Calculated properties

## La8Y2Sb2SeS3 (C2/m)
HSE06 results
enthalpy of formation: -1.27 eV atom⁻¹

## TaWV2C4 (C2/m)
PET-OMat-S (machine-learned potential) results
atomic volume: 10.0 Å3/atom

## Zr4O2SbS (P-6m2)
v2-sregTM results
electronic density of states near the Fermi level (within about 0.2 eV): 0.501 states/eV per atom

## Co4FePtNi12 (P-1), +2% uniaxial strain along [100]
PBEsol results
electronic density of states near the Fermi level (within about 0.4 eV): 1.227 states/eV per atom
electron spin polarization in an energy window around EF: -63.47 %
maximum local spin moment: 2.735 μ_B
energy relative to the unstrained structure: 3.969 meV per atom
stress along the uniaxial loading direction (positive for tension): 5.803 GPa

## Cu2NiSn3 (Cmmm)
PBEsol results
softest optical mode frequency at q = 0 (negative if unstable): 49.47 1/cm

## RuPt2NiAl4 (Cmmm), -2% biaxial strain in the (010) plane
r²SCAN results
a: 5.624 Å
lattice parameter b: 12.47 Å
lattice parameter c: 3.009 Å
crystal density: 10.35 g/cm³
mean distance to the closest neighbouring atom: 2.539 Å
minimum first-shell distance around Ru: 2.534 Å

## tetragonal barium peroxide (I4/mmm)
PBEsol results
calculated bandgap energy: 2.09 eV

## SnPSe (Immm)
PBEsol results
enthalpy of formation: 0.03 eV atom⁻¹